Simulation summary

| formula | space group | functional | lowest optical phonon at the zone centre (negative if imaginary) [cm⁻¹] |
|---|---|---|---|
| Lu2S2Se | P-3m1 | PBE+D3(BJ) | -39.27 |